Calculated properties

Q: What does DFT-r2SCAN give for Zr<sub>3</sub>Nb<sub>2</sub>Ge<sub>3</sub> in No. 63?
A: The volume is 18.7 Å³ per atom.

Task: estimate the DFT-r2SCAN result for Fe2AlSn in P4/mmm.
Answer: largest atomic moment 2.49 μB, magnetisation 0.00 T, size of the spin polarisation at Fermi level 0.00 % and lead of parallel spins over the best other order -95 meV per magnetic atom

In experiments on AlPO4 (phase not stated), the optical gap is 8.1 eV.
Task: estimate the DD-RSH-CAM result for AlPO<sub>4</sub> in No. 2.
Answer: computed band gap 10.75 eV

Q: What does DFT-r2SCAN give for Eu<sub>3</sub>Dy<sub>2</sub>Si<sub>3</sub> in No. 193 (remark: 4f moments left out; the magnetic order is undecided)?
A: The largest atomic moment is 6.79 μB, the magnetisation is 0.00 T, the size of the spin polarisation at Fermi level is 0.00 % and the lead of parallel spins over the best other order is -3 meV per magnetic atom.

Q: What does DFT-r2SCAN give for V<sub>2</sub>TcCo<sub>3</sub>Si<sub>2</sub> in No. 224 (temperature: 300)?
A: The share of the heat-carrying phonons' scattering that is by four-phonon collisions at 300 K by the Boltzmann equation in r2SCAN is 5.7 % and the free path beyond which half of the heat is carried at 300 K by the Boltzmann equation in r2SCAN is 34.7 nm.

Task: estimate the r²SCAN+U result for Ba2TiF6 in P21.
Answer: computed least direct gap 1.60 eV

Q: What does DFT-HSE06 give for Mn<sub>2</sub>MoO<sub>6</sub> in No. 2?
A: The energy of formation is -1.89 eV per atom.

Q: What does DFT-r2SCAN give for Mg4SnB2 in R-3m?
A: The net moment is 0.00 μB per atom.

Q: What does DFT-r2SCAN give for FeCr<sub>3</sub>Te<sub>6</sub> in No. 163?
A: The energy of formation is -0.36 eV per atom.

Task: estimate the DFT-r2SCAN result for Fe<sub>3</sub>CoB<sub>3</sub> in No. 12.
Answer: largest atomic moment 2.41 μB, magnetisation 1.50 T, size of the spin polarisation at Fermi level 47 % and lead of parallel spins over the best other order 34 meV per magnetic atom

Task: estimate the DFT-r2SCAN result for Zr<sub>4</sub>MnRh<sub>3</sub> in No. 229.
Answer: energy of formation -0.59 eV per atom

Task: estimate the DFT-r2SCAN result for Mg<sub>5</sub>Ta<sub>3</sub>N<sub>8</sub> in No. 166.
Answer: volume 10.4 Å³ per atom

Task: estimate the r²SCAN+DMFT at 600 K with a fixed double counting result for MoMnC in No. 43 (double counting: fixed, bands: r2scan, kelvin: 600).
Answer: magnetic ions' share of the states at the poorer edge of the gap by DMFT, taken as 0 if there is no gap or a wide band sets it 0.00 %

Task: estimate the DFT-r2SCAN result for MgTiNb<sub>2</sub> in No. 6.
Answer: net moment 0.00 μB per atom

Task: estimate the DFT-r2SCAN result for Mg<sub>9</sub>Nb<sub>7</sub>O<sub>24</sub> in No. 146.
Answer: volume 11.0 Å³ per atom

Q: What does DFT-r2SCAN give for Ba<sub>2</sub>WS<sub>5</sub> in No. 63?
A: The computed least direct gap is 0.95 eV.

Task: estimate the DFT-r2SCAN result for PON in No. 1.
Answer: shear modulus 27 GPa and Young's modulus 71 GPa

Q: What does AFQMC on the volume (with the RPA's size correction) give for Ba2ThZr4N8 in I4/mmm?
A: The volume by AFQMC is 15.92 Å³ per atom, the correction by AFQMC to the volume is -0.6 % and the bulk modulus by AFQMC is 163 GPa.

Task: estimate the r²SCAN+rVV10 result for NiCuCd<sub>2</sub>Zn<sub>2</sub> in No. 99.
Answer: bulk modulus 106 GPa

Q: What does DFT-r2SCAN give for CsPtGe in Cmce?
A: The net moment is 0.00 μB per atom.

Task: estimate the r²SCAN+U result for CoMn<sub>2</sub>O<sub>5</sub> in No. 9.
Answer: computed least direct gap 1.60 eV

Q: What does r²SCAN+U give for AgCo<sub>2</sub>O<sub>4</sub> in No. 74?
A: The density is 6.74 g/cm³, the energy above competing phases is 127 meV/atom and the states at Fermi level is 0.17 per eV per atom.

Q: What does r²SCAN+rVV10 give for Mg<sub>5</sub>CrAs<sub>4</sub> in No. 11?
A: The energy of formation is -0.62 eV per atom.

Task: estimate the DFT-r2SCAN result for BaOs2O6 in P4/mmm.
Answer: bulk modulus 213 GPa